AlSiAs3 [Pnma, #62] by r²SCAN -> bulk modulus 74 GPa
Cu3Al [I4/mmm] by r²SCAN -> bulk modulus 152 GPa
TiTaSi [P-62m] by r²SCAN -> bulk modulus 190 GPa
Zn2Au6Pd [C2/m, #12] by r²SCAN -> bulk modulus 143 GPa
Mg23Y6Sb [Fm-3m, #225] by r²SCAN -> bulk modulus 45 GPa
Ta3MoFe2 [P4/mmm] by r²SCAN -> bulk modulus 219 GPa
Al15Er4Gd [R-3m, #166] by r²SCAN -> bulk modulus 82 GPa
AgRb2I3 [Pnma, #62] by r2SCAN+rVV10 -> bulk modulus 15 GPa
BiGa2P [I-42d, #122] by r2SCAN+rVV10 -> bulk modulus 63 GPa
ZnIr2Hf [Fm-3m, #225] by r²SCAN -> bulk modulus 231 GPa
V3SrO7 [Pmmn, #59] by r2SCAN+U -> bulk modulus 53 GPa
C7H11NO5 [P-1, #2] by r2SCAN+rVV10 -> bulk modulus 19 GPa
ZnV2Ti3 [P4/mmm, #123] by r²SCAN -> bulk modulus 121 GPa
CdMgO2 [I-42d, #122] by r²SCAN -> bulk modulus 115 GPa
CdAgSb [F-43m, #216] by r2SCAN+rVV10 -> bulk modulus 72 GPa
Zr3RhPt2ZnIn2 [Amm2] by r²SCAN -> bulk modulus 143 GPa
Fe2CaB6 [Immm, #71] by r²SCAN -> bulk modulus 203 GPa
Pt9Mn2Sc [P4/mmm, #123] by r²SCAN -> bulk modulus 224 GPa
ditellurium bromide [Pnma, #62] by r2SCAN+rVV10 -> bulk modulus 22 GPa
W5Si3-type pentavanadium trisilicide by r²SCAN -> bulk modulus 208 GPa
AuRuLa2N [P4/mmm, #123] by r²SCAN -> bulk modulus 110 GPa
C16H32N2O9 [C2, #5] by r2SCAN+rVV10 -> bulk modulus 23 GPa
ZrFe [Pm-3m] by r²SCAN -> bulk modulus 122 GPa
SrLa2IrO6 [P21/c] by r²SCAN -> bulk modulus 137 GPa